DFT results

Formula  Space group  System  Method  Remark  Result
Bi₂Sn₂S₅  No. 164  -  r²SCAN and r²SCAN+rVV10  -  low-frequency dielectric constant 217.0
MgZn₃Te₄  No. 121  -  r²SCAN+rVV10  -  1D u_rms(Mg) at 298 K 0.128 angstrom; 1D u_rms(Zn) at 298 K 0.127 angstrom; 1D u_rms(Te) at 298 K 0.110 angstrom
UV₃O₁₀  No. 2  -  r²SCAN+U  without LO-TO splitting  top zone-centre optical mode 992 cm^-1
Ba₂ZnF₆  No. 139  -  r2SCAN  has imaginary modes; without LO-TO splitting  top zone-centre optical mode 475 cm^-1
Ga₂TeSe₄  No. 87  electrons  r²SCAN with spin–orbit coupling  -  thermopower S with 1e+18 carriers/cm³ at 300 K -515 μV K⁻¹; thermopower S with 1e+19 carriers/cm³ at 300 K -321 μV K⁻¹; thermopower S with 1e+20 carriers/cm³ at 300 K -154 μV K⁻¹; thermopower S with 1e+21 carriers/cm³ at 300 K -63 μV K⁻¹
Tm2O2(CN2)  P-3m1  holes  r²SCAN with spin–orbit coupling  -  thermopower S with 1e+18 carriers/cm³ at 300 K 721 μV K⁻¹; thermopower S with 1e+19 carriers/cm³ at 300 K 523 μV K⁻¹; thermopower S with 1e+20 carriers/cm³ at 300 K 324 μV K⁻¹; thermopower S with 1e+21 carriers/cm³ at 300 K 135 μV K⁻¹
CaCr₂O₇  No. 4  -  r2SCAN  -  stiffness matrix element C44 5.7 GPa; stiffness matrix element C55 8.2 GPa; stiffness matrix element C66 13.1 GPa; stiffness matrix element C15 3.6 GPa; stiffness matrix element C25 1.8 GPa; stiffness matrix element C35 -9.8 GPa
delafossite LaCuO₂  -  -  r2SCAN  -  (s11 + s12) at T = 0 K 5.91 1/TPa; compliance coefficient S13 (0 K) -2.25 1/TPa; compliance coefficient S33 (0 K) 6.68 1/TPa
TiS3  P21/m  -  r2SCAN  -  hole Fröhlich mass 0.98 m0; Fröhlich-model mass m* of conduction electrons 1.1 m0
MgPt₃  No. 221  -  r2SCAN  -  superconducting energy gap 0.17 meV; relative variation of the superconducting energy gap Δ 52 %; London magnetic penetration depth 36 nm; coherence length ξ 430 nm; renormalized Sommerfeld coefficient γ_0(1 + λ_ep) 14 mJ/(K² mol of formula units); D(E_F) including both spins 0.96 per eV per atom
BiInS₃  No. 62  -  HSE06  -  ion-clamped dielectric constant 8.40; optical refractive index 2.90; n_max − n_min 0.252; electronic zero-frequency reflectivity R(0) 0.237; electronic polarizability α_e 20.3 Å³ per formula unit
BaB₁₂H₁₂  No. 159  -  r2SCAN  -  high-frequency edge of the phonon DOS 2594 cm^-1; centroid of the phonon DOS 1014 cm^-1; Debye temp. (from avg. phonon frequency) 1945 K; width of the largest phonon bandgap 1438 cm^-1; zero-point vibrational energy (ZPVE) 188.5 meV per atom; specific heat capacity at constant volume c_V (T = 298 K) 0.789 kJ/(kg K)
CuAlTe2  I-42d  electrons  HSE06 with spin–orbit coupling  -  thermopower S with 1e+18 carriers/cm³ at 300 K -525 μV K⁻¹; thermopower S with 1e+19 carriers/cm³ at 300 K -332 μV K⁻¹; thermopower S with 1e+20 carriers/cm³ at 300 K -171 μV K⁻¹; thermopower S with 1e+21 carriers/cm³ at 300 K -65 μV K⁻¹
Ag₃Mg₂PtO₆  No. 12  -  r2SCAN  -  Ag-projected mean phonon frequency 126 cm^-1; Mg-projected mean phonon frequency 331 cm^-1; Pt-projected mean phonon frequency 198 cm^-1; O-projected mean phonon frequency 472 cm^-1
YbIn  Pm-3m  -  r2SCAN  -  minimum ytterbium–indium bond distance d_min 3.27 angstrom
Ru₃Al₂Si₃  No. 2  -  HSE06 with spin–orbit coupling  -  intrinsic conductivity normalised by the scattering time τ along the axis of highest σ at 300 K 2.7e-05 ×10¹⁸ per Ω m s; intrinsic conductivity normalised by the scattering time τ along the axis of highest σ at 600 K 0.029 ×10¹⁸ per Ω m s; intrinsic conductivity normalised by the scattering time τ along the axis of highest σ at 900 K 0.39 ×10¹⁸ per Ω m s; electrical conductivity divided by relaxation time (undoped, second-best conducting axis, 300 K) 1.1e-05 ×10¹⁸ per Ω m s; electrical conductivity divided by relaxation time (undoped, second-best conducting axis, 600 K) 0.017 ×10¹⁸ per Ω m s; electrical conductivity divided by relaxation time (undoped, second-best conducting axis, 900 K) 0.27 ×10¹⁸ per Ω m s